Calculated properties

[r2SCAN] Ga3Nd3Ni2 (010) (space group Cmcm), without spin polarization: surface energy = 0.83 J m⁻²
[r2SCAN] Co2Fe8Ga (001) (space group C2/m): E_vac − E_F = 4.01 eV
[HSE06] Cl2F2PbSr (space group P4mm): net magnetization = 0.00 μB per atom
[HSE06] Al3CuP2Se2 (space group P-4m2): theoretical bandgap energy = 1.92 eV
[HSE06] AlAsSeZn (space group Pmn2_1): theoretical direct gap E_g^dir = 2.42 eV, density = 4.44 g cm⁻³, formation energy with respect to competing phases = 5 meV atom⁻¹
[r2SCAN] Al4Co5Fe (space group R-3m): cell volume per atom = 11.4 Å³/atom
[r²SCAN+rVV10] O10Sn2Ti3 (space group Cmm2): density = 5.44 g cm⁻³, formation energy with respect to competing phases = 32 meV atom⁻¹, cohesive energy = 6.12 eV atom⁻¹
[r²SCAN0] perovskite yttrium scandate: theoretical direct gap E_g^dir = 7.54 eV, density = 4.99 g cm⁻³, formation energy with respect to competing phases = 15 meV atom⁻¹ [experimental value: density = 4.931 g/cm³ (perovskite, from unit-cell volume)]
[r2SCAN] Mg2N8Si5 (space group Cc): modulus of rigidity (G) = 112 GPa, Young's modulus E = 274 GPa
[r2SCAN] covellite copper(II) sulfide: density = 4.74 g cm⁻³, cohesive energy = 3.70 eV atom⁻¹, density of states at the Fermi level = 0.281 per eV per atom [experimental value: density = 4.6 g/cm³ (288 to 298 K), cohesive energy = 670.2 kJ/mol, or 3.473 eV per atom (298.15 K, atomisation enthalpy at 298 K)]
[RPBE] Ag4SnSe5 (space group P21/c) (remark: relaxed again to an a axis 12% longer than its try's): H adsorption energy (RPBE) = -0.22 eV
[r²SCAN+U] CaMnTi2O6 (space group P42mc): formation energy = -3.13 eV atom⁻¹